Simulation summary

Task: estimate the r2SCAN+rVV10 result for the reaction SiHCl3(g) → SiHCl2* + Cl* (dissociative adsorption) at the two atoms of one dimer (bare Ge and bare Ge) on otherwise H-covered Si(001)-2×1 (2.36 nm² cell).
Answer: change in activation energy on including ZPE, with the adsorbed state as the initial state -0.01 eV, zero-point energy correction to the transition-state energy relative to the separated reactants 0.00 eV, zero-point energy correction to the adsorption energy before reaction 0.01 eV and ZPE contribution to the overall reaction energy, from the separated reactants to the product 0.02 eV

Task: estimate the r2SCAN+rVV10 result for the etch step (*O)2Si(OH)2 + H3PO4(g) → (*O)Si(OH)2(OPO(OH)2) + *OH (H3PO4 breaking the Si-O back bond; once the site has reacted with 1 H2O) on α-cristobalite SiO2(101) with 4.9 single silanols per nm² (1.63 nm² cell) (remark: the saddle may be that of another motion).
Answer: ZPE(TS) − ZPE(adsorbed state) 0.00 eV and zero-point energy correction to the transition-state energy, relative to the separated reactants 0.07 eV